Calculations on the band of the C-H stretch of CH bonded to two C and Ru (the higher in wavenumber of 2 such; one mode per cell) at the reacting site after the step Ru(chd)(CO)3 → Ru(chd)(CO)2* + CO (chd = 1,3-cyclohexadiene) on Q³ α-cristobalite SiO2(101) surface (4.9 SiOH nm⁻²) (1.6 nm² cell) with rev-vdW-DF2 (remark: not checked against measurements; the product may have lower forms) yield a surface-normal component of the infrared intensity per cell of 2.7 km/mol.